Simulation summary

| crystal | space group | case | method | remark | result |
|---|---|---|---|---|---|
| V4N | Pm-3m | -0.5% (110) biaxial strain | MACE-MPA-0 (machine-learned potential) | - | atomic volume 12.3 Å³ per atom |
| HfCuF6 | P-3 | - | DFT-HSE06 | - | largest local spin magnetic moment μ_spin 0.877 μ_B |
| Al5Ni2Nb | I4/mmm | - | DFT-PBEsol | - | formation enthalpy -0.53 eV/atom |
| MgCa3 | Cmcm | uniaxially strained by +1.5% along [001], zero transverse strain | MS-B86bl | - | electronic DOS in a window of about ±0.2 eV centered on the Fermi energy 1.119 states/eV per atom |
| Nb2SrBa3O9 | P6_3/mmc | +1% (0001) biaxial strain | SevenNet-l3i5 (machine-learned potential) | - | E_strained − E_unstrained 1.676 meV per atom; avg. in-plane stress (+ = tension) 1.539 GPa |
| Co4VHf3 | P4/mmm | -1% (001) biaxial strain | SevenNet-l3i5 (machine-learned potential) | - | E_strained − E_unstrained 1.028 meV per atom; avg. in-plane stress (+ = tension) -0.980 GPa |
| C6Cl4S4 | P2_1/c | - | HSE06+D3(BJ) | - | lowest zone-center optical phonon frequency (negative if imaginary) 22.66 cm^-1 |
| ordered Hf0.25Ti0.75Si | Pmmm | -3% uniaxial deformation along [100] | vdW-DF-cx | - | electronic DOS in a window of about ±0.2 eV centered on the Fermi energy 0.583 states/eV per atom |
| 1T-titanium(IV) selenide | - | - | r²SCAN+D3(BJ) | - | bulk modulus B0 38 GPa |
| CsNaBr2 | P4/nmm | -1.5% biaxial strain in the (001) plane | optB88-vdW | - | computed bandgap energy 3.83 eV |
| BeMgSe2 | I-42d | - | DFT-PBEsol | - | formation enthalpy -0.98 eV/atom |
| NpS | Fm-3m | - | DFT-PBEsol | without LO-TO splitting | maximum zone-center phonon frequency (no LO-TO splitting) 312 cm^-1 |